Simulation summary

* zinc-blende carborundum, Cr_i, q = +1, S = 5/2, without phonon–carrier scattering, n_def = 1×10²⁰ cm⁻³: PBEsol (partly with r²SCAN force constants) + T-matrix and Boltzmann transport (remark: the same calculation in r2SCAN missed its lab check on dopants that give free carriers; the defect's scattering is probably a little low; leaves out scattering by the defect's spin or reorientation; may not be converged in the phonon mesh) reduction in lattice thermal conductivity at 300 K 57 %, defect contribution to the thermal resistivity at 300 K 2.7 m K/kW
* bixbyite diindium trioxide in Ia-3, Zn_In, C2 In site, neutral charge state, 1 unpaired electron, 1e20 cm⁻³ defects: r²SCAN + T-matrix and Boltzmann transport (remark: this method missed its lab check; leaves out scattering by the defect's spin or reorientation; the change in the bonds probably reaches beyond the atoms calculated; sensitive to a small gap between the defect's levels) reduction in lattice thermal conductivity at 300 K 7.5 %, defect contribution to the thermal resistivity at 300 K 6.0 m K/kW
* AlN (aluminium nitride), Ni_Al, charge state -1, 2 unpaired electrons, free-carrier scattering neglected, defect concentration 1 × 10²⁰ cm⁻³, directionally averaged: PBEsol (partly with r²SCAN force constants) + T-matrix and Boltzmann transport (remark: the same calculation in r2SCAN missed its lab check on dopants that give free carriers; the defect's scattering is probably a little low; leaves out scattering by the defect's spin or reorientation; from a small supercell, whose images affect the defect strongly; sensitive to a small gap between the defect's levels) reduction in lattice thermal conductivity at 300 K 61 %, defect contribution to the thermal resistivity at 300 K 5.0 m K/kW
* GaSb (gallium(III) antimonide), S_Sb, defects of charge +1 at 1 × 10²⁰ cm⁻³, no scattering by free electrons or holes: PBEsol (partly with r²SCAN force constants) + T-matrix and Boltzmann transport (remark: the same calculation in r2SCAN missed its lab check on dopants that give free carriers; the defect's scattering is probably a little low; the host's gap nearly or wholly closes in this functional) reduction in lattice thermal conductivity at 300 K 28 %, defect contribution to the thermal resistivity at 300 K 13 m K/kW
* GaN (gallium mononitride), Pb_Ga, direction-averaged, q = -1, n_def = 1e20 cm⁻³, carrier-phonon scattering not included: HSE06 (partly with r²SCAN force constants) + T-matrix and Boltzmann transport (remark: the same calculation in r2SCAN missed its lab check on dopants that give free carriers; the defect's scattering is probably a little low) reduction in lattice thermal conductivity at 300 K 68 %, defect contribution to the thermal resistivity at 300 K 8.9 m K/kW